Computed values

ωB97M-V/SMD//B3LYP-D4 predicts that the aqueous cleavage of the B-N bond of B(NH2)2-NHB(NH2)2 (a cluster model of boron nitride) by water (3 further explicit waters, in pure water, associative path) (remark: this method missed its lab check) has an electronic energy change on forming the reactant complex from the isolated reactants of -46.3 kJ mol⁻¹, an electronic energy of the first transition state (B-O bond formation) relative to the separated reactants of 41.8 kJ mol⁻¹, an electronic energy of the first intermediate (adduct) relative to the separated reactants of -43.8 kJ mol⁻¹, a relative electronic energy of TS2 (H transfer, separated reactants as zero) of -10.7 kJ mol⁻¹, a relative electronic energy of the second intermediate (adduct, separated reactants set to zero) of -19.3 kJ mol⁻¹ and an electronic energy of the hydrogen-transfer transition state (TS3) referenced to the infinitely separated reactants of -4.6 kJ mol⁻¹.
ωB97M-V/SMD//B3LYP-D4 predicts that the aqueous cleavage of the Si-N bond of Si(NH2)3-NH2 (a cluster model of silicon nitride) by acid hydrolysis with H3O⁺ (no further explicit waters, etchant at 1 mol/L, associative path) (remark: this method missed its lab check; with so few waters the separated reactants lie too high, so the etchant seems too reactive) has an electronic energy change on forming the reactant complex from the isolated reactants of -130.9 kJ mol⁻¹, a ΔE_el(separated reactants → TS1, Si–O formation + H transfer) of -75.8 kJ mol⁻¹, an electronic energy of the adduct intermediate relative to the separated reactants of -214.1 kJ mol⁻¹, an electronic energy change from the isolated reactants to transition state 2 (Si-N bond dissociation) of -165.4 kJ mol⁻¹ and an E_el(product complex) − E_el(separated reactants) of -188.8 kJ mol⁻¹.
ωB97M-V/SMD//B3LYP-D4 gives aqueous Sc-N scission with OH⁻ as the etching species (Sc(OH)F(H₂O)-NHSc(OH)₂(H₂O) cluster for ScN) (with 3 extra water molecules treated explicitly, 1 mol L⁻¹ etchant, via hydrolysis) (remark: this method missed its lab check; includes the metal's uptake of water; the metal may hold too few waters; forms with a further bridge, which can be much lower, were left out) an electronic energy change on forming the reactant complex from the isolated reactants of -187.6 kJ mol⁻¹, an electronic energy of the transition state relative to the separated reactants (Sc-N breaks and H transfer) of -136.5 kJ/mol and an E_el(product complex) − E_el(separated reactants) of -236.2 kJ mol⁻¹.
ωB97M-V/SMD//B3LYP-D4 gives H₃O⁺-promoted acid hydrolysis of the Si-Cl bond of the halogen-etched Si model cluster Si(SiH₃)₃-Cl in water (1 additional explicit water molecule(s), etchant 1 mol/L, direct mechanism without adduct) (remark: this method missed its lab check; with so few waters the separated reactants lie too high, so the etchant seems too reactive) an electronic energy change on forming the reactant complex from the isolated reactants of -11.4 kJ mol⁻¹.